DFT results

r²SCAN+rVV10 predicts that a surface O atom (bonded to Hf, and to Sn of the adsorbate; accepting an H bond from O; level with the adsorbate-free surface's top heavy atom) beside the adsorbed product of the step O-Sn(NMe2)3* + H2O → O-Sn(NMe2)2(OH)* + HNMe2 (earlier: Sn(NMe2)4 binds at O-H and loses NMe2 as HNMe2) on (-111)-oriented monoclinic HfO2 after surface hydroxylation (2.3 × 10¹⁴ terminal and 2.3 × 10¹⁴ bridging OH groups/cm²) (at a coverage of 0.76/nm²) (remark: the product may have lower forms) has a length of the O–Hf bond of 2.04 Å, a d(O–Sn_ads) of 1.96 Å and a length of the hydrogen bond accepted from oxygen, measured between H and the acceptor of 1.79 Å.